Crystal	Symmetry	System	Method	Remark	Result	expt.
Hf3Se2Te4	P3m1	neutral Hf vacancy (site 2 of 3), 36-atom cell, from the pure elements	r2SCAN+D3(BJ)	-	defect formation enthalpy ΔH_f 5.1 eV	-
ordered Ge1.5SnSi0.5N4	#6	neutral silicon-on-germanium antisite (SiGe) (site 1 of 3), 28 atoms per supercell	HSE06@PBE	-	computed max. energy gap near E_F 2.797 eV; computed electronic gap between occupied and empty levels 2.797 eV	-
GeSe2	#122	neutral selenium vacancy (VSe), 30 atoms per supercell	SCAN	-	computed max. energy gap near E_F 1.436 eV; computed electronic gap between occupied and empty levels 1.436 eV	undoped GeSe2 (amorphous): optical gap = 2.18 eV (298 K, Tauc gap)
Cu2P	Fm-3m	(111) surface, 9.4 Å film	hybrid DFT (HSE06)	-	computed band gap 0.0 eV	-
tetragonal SrTiO3	I4/mcm	Ir substituting for Sr, 1 in 8	PET-OMat-S (machine-learned potential)	-	substitutional energy 10.6 eV	-
ordered MgMo0.5W0.5N2	#12	-	DFT (r2SCAN)	-	V/N 10 Å3/atom	-
CoCrP (010) surface	#62	d_slab = 5.2 Å	DFT (LDA)	doubtful: the run may have ended in a false, metastable or unconverged electronic or spin state	work function φ 4.7 eV	-
chalcopyrite ZnSnAs2	I-42d	Co substituting for Sn, 1 in 10	hybrid DFT (HSE06)	doubtful: the k-mesh, or the interpolation on it, may be too coarse	net spin magnetic moment per cell 1 Bohr magnetons; max. atomic spin moment m_s 0.069 Bohr magnetons	-
AlCuCr	#129	aluminum-site cadmium (CdAl), 1/8 substitution	r2SCAN+SOC	-	mean density of states in a window of roughly ±0.4 eV centred on E_F 0.415 states/eV per atom	-
Ga2CaSr2P4	#1	-	r2SCAN+D3(BJ)	-	hole effective mass m_h* harmonically averaged over directions 0.347 m_e	-
PtB (11-20) surface	#164	d_slab = 9.2 Å	MGGAC	-	work function φ 5.1 eV	-
In3Ir5	#65	neutral indium vacancy (VIn) (next to 4 In and 8 Ir), 32 atoms per supercell	HISS	-	mean density of states in a window of roughly ±0.4 eV centred on E_F 0.487 states/eV per atom	-
YbLaH2O4	#6	-	DFT-PBEsol	doubtful	hole effective mass m_h* harmonically averaged over directions 2.067 m_e	-
Ni9Mn3PdFe2	#44	-	DFT (r2SCAN)	-	V/N 12 Å3/atom	-
MnP-type WP	#62	tungsten-site lead (PbW), 1/16 substitution	r2SCAN+rVV10	-	mean density of states in a window of roughly ±0.4 eV centred on E_F 0.480 states/eV per atom	-
SnCuAg2Se4	#82	neutral tin vacancy (VSn), 32 atoms per supercell	HISS	-	mean density of states in a window of roughly ±0.4 eV centred on E_F 0.553 states/eV per atom	-